* F on N's site with added H near the interface of Si3N4 on the polar faces of GaN, at a depth of 6.1 Å in GaN, measured from interface 1 between its Ga face (0001) and Si<sub>3</sub>N<sub>4</sub>: DFT (r2SCAN) (remark: one site in one model; not checked against measurements) binding energy (positive if bound) relative to a free H atom (charge +2 before and after) 0.60 eV, binding energy (positive if bound) relative to a free H atom (charge +1 before and after) 2.69 eV, binding energy (positive if bound) relative to a free H atom (Fermi level at the VBM of GaN) 2.52 eV, binding energy (positive if bound) relative to a free H atom (Fermi level at mid-gap of GaN) 1.60 eV, binding energy (positive if bound) relative to a free H atom (Fermi level at the CBM of GaN) 2.09 eV
* diffusion of hydrogen in bulk molybdenum: RPBE (remark: the same calculation in r2SCAN missed its lab check) migration barrier of the interstitial H 0.16 eV
* BCl<sub>3</sub> adsorbate on GaN(0001) with H atop three out of four surface Ga atoms, associative (non-dissociative) adsorption at 0.95 nm⁻²: HSE06-D3//r²SCAN+rVV10 (remark: not checked against measurements; the slab has an unscreened polarization field; a bond of the surface opens) adsorption energy (negative if bound) -1.93 eV
* carbon at the Σ3 (111) coherent twin boundary with a [1-10] tilt axis in fcc iridium, solute in interstitial positions, 1.3 per nm² of boundary area: LAK + Landauer transport (remark: the same calculation in r2SCAN missed its lab check on pure metals' clean boundaries; the solute hardly binds there; the solute's site lies off the boundary plane; may not be converged) specific resistance added to the clean boundary's 0.0368 fΩ m², specific resistance 0.136 fΩ m², mean electron reflection probability 20.2 %, Landauer conductance per area 1.484 ×10¹⁵ S/m²
* gas-phase dissociation MgCp(SiMe3) → Mg(SiMe3) + Cp: ωB97M-V//ωB97X-D3(BJ) (remark: not checked against measurements) bond dissociation energy at 0 K 3.67 eV
* ceria (CeO2) in Fm-3m, B on O's site, with the pure elements as reservoirs: hybrid DFT (HSE06) (remark: an unsure finite-size correction; not checked against measurements) formation energy with Fermi level in mid gap -2.59 eV, most stable charge with Fermi level in mid gap 5 e, formation energy with Fermi level at valence band top (charge +5) -11.66 eV
* the reaction Co(iPr-amd)2(g) + 12 Zn(C2H5)2(g) → Co(s) + 12 Zn(g) + 30 C2H4(g) + 4 HCN(g) + 15 H2(g), iPr-amd: N,N'-diisopropylacetamidinate: ωB97M-V with measured sublimation enthalpies (remark: this method missed its lab check) reaction enthalpy at 298 K 34.82 eV
* NH<sub>3</sub>* → NH<sub>2</sub>* + H* on Rh(111) precovered with 1.3 hfac nm⁻², 1.57 nm² cell, hfac: hexafluoroacetylacetonate: RPBE//rev-vdW-DF2 activation barrier from the adsorbed reactant 1.72 eV, reverse activation barrier from the separately adsorbed products 1.10 eV